Calculated properties

Task: estimate the r²SCAN result for the Ca(Ga) defect in GaN (defect charge of -1).
Answer: distance from Ca to N (the 3 nearest N) 2.22 Å, stretching force constant between Ca and N (the 3 nearest N) 8.1 eV/Å², distance from Ca to N (the 4th nearest N) 2.25 Å and stretching force constant between Ca and N (the 4th nearest N) 7.1 eV/Å²

Task: estimate the HSE06 result for the Rh(In) defect in cubic In₂O₃ (most favourable atomic arrangement for each defect charge) (remark: not checked against measurements).
Answer: transition level above valence band (+2/+1) 0.44 eV, pressure coefficient of the transition level's height above the valence band (+2/+1) -18 meV/GPa and pressure coefficient of the transition level's depth below the conduction band (+2/+1) 55 meV/GPa

Task: estimate the DD-r2SCAN result for the Rh(Hf) defect in monoclinic HfO₂ [P2₁/c] (most favourable atomic arrangement for each defect charge) (remark: the spin is unsure; the supercell may bias an open shell's anisotropy; not checked against measurements).
Answer: slope of the formation energy with tensile biaxial strain in the (001) plane (charge +1, Fermi level at the valence band top) 161 meV/% and slope of the formation energy with tensile strain under uniaxial stress along [100] (charge +1, Fermi level at the valence band top) 41 meV/%

Task: estimate the HSE06 on r2SCAN geometries result for an O atom (bonded to 3 In and 1 Zn; 3.62 Å from the defect) at an O vacancy holding one H (charge +1; as H on metal; the missing O was bonded to 1 In, 1 Ga and 1 Zn; nearest metals Ga at 1.7 Å, Zn at 2.1 Å, In at 2.1 Å, In at 3.6 Å and In at 3.8 Å) in In-Ga-Zn oxide (amorphous, 2:1:1 metal atomic ratio) (remark: such values missed their lab check; a learned potential made the glass).
Answer: quadrupole coupling C_Q of ¹⁷O 3.23 MHz

Q: What does r2SCAN+rVV10 give for wurtzite AlN with Mg on 12.5% of the cation sites and Ge on 12.5% of the cation sites (stress-free, one quasi-random Al36Mg6Ge6N48 cell)?
A: The volume per cation site is 21.42 Å³, the c/a ratio is 1.602 and the mean internal parameter u is 0.3815.

Q: What does LAK on r2SCAN geometries give for bulk Ge (Fd-3m) containing Bi_Ge defects at a site fraction of 0.781% (3.4×10²⁰ cm⁻³) (periodic neutral impurities, r2SCAN lattice of the undoped host, spin-orbit coupling neglected, conduction band minimum taken at the L point) (remark: the same calculation in HSE06 missed its lab check; the sampled k-points may miss some valleys)?
A: The rise of the absorption edge (undoped host with as many electrons in jellium) is 0.256 eV, the optical effective mass (undoped host with as many electrons in jellium) is 0.158 m_e and the unscreened plasma energy (undoped host with as many electrons in jellium) is 1.73 eV.

Q: What does binary-encounter-Bethe (BEB) theory on Hartree-Fock orbitals with an ωB97M-V threshold give for gaseous MoCp2(OH)2 (name: bis(cyclopentadienyl)dihydroxomolybdenum) (remark: not checked against measurements; Hartree-Fock's electronic state may differ from DFT's)?
A: The peak total electron-impact ionization cross section is 30.2 Å² and the electron energy at the peak of the ionization cross section is 78 eV.

Task: estimate the r²SCAN result for the Bᵢ defect in WO₃ [P2₁/c] (remark: the spin is unsure; a lower state may be missing).
Answer: unpaired electrons (charge +3) 0.0 and unpaired electrons (charge +2) 1

Task: estimate the ωB97M-V//ωB97X-D3(BJ) result for the gas-phase dissociative ionization e⁻ + Si(OMe)2(OiPr) → Si(OMe)(OiPr)⁺ + OCH3 + 2 e⁻ (remark: not checked against measurements).
Answer: thermochemical threshold energy at 0 K 11.01 eV

Q: What does transition-state theory on optB88-vdW//r2SCAN+rVV10 give for the reaction O-H* + MoO2Cl2 → O-MoO2Cl* + HCl at a full inhibitor layer of butanethiol (bound by BuSH + OH* → C4H9S* + H2O; 2.7 per nm²), less one molecule per cell, on non-crystalline TiO₂ with 4.1 surface OH groups per square nanometer (1.46 nm² periodic slab, gas held at 10 Pa) (remark: not checked against measurements; one patch of a glass that a learned potential made; with estimated vibrations)?
A: The log10 of the net rate per site in s⁻¹, ignoring competing reactions (250 °C) is 2.0, the log10 of the net rate per site in s⁻¹, ignoring competing reactions (400 °C) is 1.7 and the log10 of the net rate per site in s⁻¹, ignoring competing reactions (550 °C) is 1.3.

Task: estimate the one-shot HSE06 on r2SCAN+rVV10 orbitals and geometries result for a free-standing (011) film of 8 cation layers cut from polar orthorhombic (Pca21) Hf0.5Zr0.5O2 (polar axis c, Hf and Zr in alternate planes, at +3% biaxial strain, with 1 × (OH⁻ added on the positive face and H⁺ added on the negative face) per 40 Å² cell) (remark: not checked against measurements).
Answer: surface energy (mean of both faces, relative to the equally strained crystal and free H2O at 0 K) 1.12 J/m², energy relative to the bulk monoclinic (P21/c) phase without strain and free H2O at 0 K 473.9 meV per cation and energy of the equally strained crystal that it was cut from relative to the bulk monoclinic (P21/c) phase without strain 127.7 meV per cation

Task: estimate the LDA result for polar orthorhombic (Pca21) HfO2 with Sb on 18.8% of the cation sites and compensating vacancies on 4.69% of the O sites (stress-free, one quasi-random Hf26Sb6O61 cell, uniform polarization reversal with oxygen crossing the cation planes, through Pbcm) (remark: the same calculation in r2SCAN+rVV10 missed its lab check; real films switch at far lower fields).
Answer: intrinsic coercive field from the path's steepest slope (forward) 18.2 MV/cm and intrinsic coercive field from the path's steepest slope (backward) 13.5 MV/cm

Q: What does r²SCAN give for a free-standing 0.73 nm thick (110) film of Au [Fm-3m] (5 atomic layers) (remark: not checked against measurements)?
A: The excess energy over the bulk crystal (0 K) is 0.327 eV/atom and the excess energy per nominal surface area (0 K) is 1.09 J/m².

Task: estimate the ωB97M-V//ωB97X-D3(BJ) result for the gas-phase abstraction Pt(MeCp)(CH3)3 + Cl → Pt(cyclo[C(CH2)CHCHCHCH])(CH3)3 + HCl (remark: this method missed its lab check on transition metals' reaction enthalpies).
Answer: reaction enthalpy at 298 K -44.2 kJ/mol, Gibbs energy of reaction at 100 °C and 1 bar -51.3 kJ/mol, Gibbs energy of reaction at 200 °C and 1 bar -53.9 kJ/mol, Gibbs energy of reaction at 300 °C and 1 bar -56.7 kJ/mol and Gibbs energy of reaction at 400 °C and 1 bar -59.6 kJ/mol

Q: What does HSE06 (partly with r2SCAN force constants) + T-matrix give for the S(C) defect in 4H-SiC (polytype 4H, h site of the C sublattice, defect charge +2) (remark: not checked against measurements; the defect's scattering is probably a little low; a weak resonance can come from the cell's size)?
A: The resonant phonon-scattering frequency is 7.3 THz.

Q: What does r2SCAN-D4//ωB97X-D3(BJ) give for the gas-phase dissociation Zn(NEtMe)2 → Zn(NEtMe) + NEtMe (remark: not checked against measurements)?
A: The bond dissociation energy at 0 K is 2.84 eV.

Task: estimate the PBE0-D3(BJ)/SMD//B3LYP-D4 result for Si–N bond cleavage in Si(CH₃)(OH)₂-NHSiH₃ (a cluster model of SiCN) by HF₂⁻ in aqueous solution (1 M etchant, 3 more waters treated explicitly, associative channel) (remark: this method missed its lab check; the change with temperature is unreliable; ωB97M-V's Si-N barriers are far below those from measured etch rates).
Answer: log10 of the Eyring rate per bond in s⁻¹ (80 °C, 1 mol/L of etchant) 1.1

Q: What does BEEF-vdW + harmonic transition-state theory on rescaled rev-vdW-DF2 geometries and vibrations give for outward diffusion of H at the Al/Sc-terminated Al3Sc(111) surface (1.1 H atoms/nm², from its most stable site up to 2.15 Å deep to that on the surface, no tunneling) (remark: not checked against measurements; almost no barrier, so only a formal rate)?
A: The log10 of the rate constant in s⁻¹ (200 °C) is 13.0, the log10 of the rate constant in s⁻¹ (300 °C) is 13.1 and the log10 of the rate constant in s⁻¹ (400 °C) is 13.1.

Q: What does r2SCAN+rVV10 give for an individual Si atom on an uncovered AlN(101̄0) substrate?
A: The distance to the nearest N atom (at the easiest hop's saddle) is 1.84 Å, the height above the clean surface's outermost atom (at the easiest hop's saddle) is 1.57 Å, the Bader charge (at the easiest hop's saddle) is 0.32 e and the magnitude of its Hirshfeld spin moment (at the easiest hop's saddle) is 0.00 μB.

Q: What does r²SCAN give for interstitial N at the coincidence interface of tetragonal WSi2(110) with N-terminated TiN(111) (one solute atom per 0.71 nm², with TiN strained 1.2% and 0.4% to fit a 4:9 surface-cell match at 0.2° rotation) (remark: not checked against measurements; an idealized interface, with no sites tried inside the TiN; the fracture surfaces are metastable)?
A: The free-surface segregation energy from an interstitial site in bulk WSi2 (negative if bound) (solute on the TiN fracture surface) is -2.53 eV.

Q: What does ωB97M-V//PBE0-D3(BJ) give for the gas-phase reaction MoCl5 + HF → MoFCl4 + HCl (remark: not checked against measurements)?
A: The reaction enthalpy at 298 K is -16.4 kJ/mol, the Gibbs energy of reaction at 298 K and 1 bar is -19 kJ/mol, the Gibbs energy of reaction at 500 K and 1 bar is -22 kJ/mol and the Gibbs energy of reaction at 700 K and 1 bar is -24 kJ/mol.

Task: estimate the PBEsol result for B-steps, running along a close-packed direction with triangular microfacets, on the (111) surface of CoSi₂ (fluorite structure, unreconstructed, terrace ending in a whole Si-Co-Si layer, one layer high, from the vicinal (553) surface with terraces 14.1 Å wide, lowest-energy edge termination in PBEsol at midway chemical potentials, whose least coordinated atom is Co with 6 neighbours, stoichiometric, mean over the Co atoms with 7 neighbours within 2.76 Å).
Answer: outward displacement from the bulk site (normal to the vicinal surface) 0.02 Å, mean change in its bond lengths from the bulk -0.6 % and centre of its occupied d states (relative to the Fermi level) -2.16 eV

Q: What does DD-r2SCAN give for interstitial As in zinc-blende GaAs [F-43m] (in its lowest form at each charge)?
A: The lowest principal value of the elastic dipole (positive if it expands the crystal) (charge -1, Fermi level at the valence band top) is 9.1 eV, the middle principal value of the elastic dipole (positive if it expands the crystal) (charge -1, Fermi level at the valence band top) is 12.7 eV and the highest principal value of the elastic dipole (positive if it expands the crystal) (charge -1, Fermi level at the valence band top) is 18.1 eV.

Q: What does r²SCAN give for H interstitial in amorphous In-Ga-Zn-O (In:Ga:Zn = 3:1:1) (N = 168 atoms, sample 1) (remark: a learned potential made the glass; not checked against measurements)?
A: The mean energy over all O sites, relative to the most stable form found (charge +1) is 0.83 eV and the standard deviation of the energy over all O sites (charge +1) is 0.35 eV.